Within DFT-PBEsol, NpIr2Si2 [P4/nmm] (+2.25% uniaxial strain along [001]) (remark: not the ground state) is found to have an avg. transverse strain εT of -0.770 %.

ScGaWO6 [No. 163] was studied in DFT-r2SCAN, where its bulk modulus B equals 184 GPa.

Within SevenNet-0 (machine-learned potential), HfSn2SiO8 [No. 71] is found to have an average volume per atom of 11.5 A^3/atom.

C10H4F2O2S [No. 62] (external pressure of 6 GPa) was studied in r²SCAN+D3(BJ), where its calculated VBM–CBM gap equals 2.79 eV.

Within DD-RSH-CAM, LiTiRhPb [No. 216] (lattice fixed to that of LiZrRhPb) is found to have a calculated VBM–CBM gap of 1.06 eV.

Within r²SCAN+SOC, potassium tantalate [No. 221] is found to have an electron effective mass of 0.41 m_0. In the lab, it shows an electron mass of 0.5 m_e (density-of-states, degenerate n-type, Schottky barrier tunnelling).

CuSn2As3 [Cc] was studied in DFT-PBEsol, where its formation enthalpy equals -0.04 eV per atom.

Within LDA+U, H4MnO2Cl2 [No. 12] (uniaxially strained by +1.5% along [001]) (remark: not the ground state) is found to have a highest spin moment of any atom of 4.515 μ_B.

MnCo4Ga5 [No. 123] was studied in PET-OMat-S (machine-learned potential), where its bulk modulus B equals 151 GPa.

Sr4MgZnSb4 [No. 8] (+1.5% isotropic strain within the (001) plane) was studied in DFT-r2SCAN, where its longest Sb–X distance (X = first-shell neighbor) equals 3.495 Å and its out-of-plane strain ε⊥ for the (001) orientation equals -1.868 %.

Within DFT-PBEsol, Rb2ReF6 [No. 164] (lattice fixed to that of K2ReF6) is found to have a bulk modulus B of 49 GPa.

Within BEEF-vdW, TaW2Co [No. 225] (remark: not the ground state) is found to have a formation enthalpy of 0.26 eV per atom.